Computed values

Task: estimate the DFT-r2SCAN result for substitutional N at the O site in amorphous In2O3 (O site originally coordinated by four In atoms at 2.12, 2.13, 2.26 and 2.36 Å) (remark: a learned potential made the glass; not checked against measurements, and a related check on crystals missed; one site in one model).
Answer: transition level above valence band (+1/-1) 0.61 eV

Q: What does r2SCAN+rVV10 give for the etch step (*O)3Si(OH) + HF(g) → (*O)3SiF + H2O(g) (HF replacing OH, with a neighbouring group of the surface as the proton's relay) on α-quartz SiO2(10-10) with 7.6 vicinal silanols per nm² (in-plane cell area of 1.31 nm²) (remark: not checked against measurements)?
A: The adsorption energy before reaction (negative if bound) is -0.68 eV, the reaction energy (from the separated reactants to the separated products) is -0.02 eV, the reaction energy (from the separated reactants to the adsorbed products, before desorption) is -0.43 eV and the desorption energy of the gaseous product is 0.41 eV.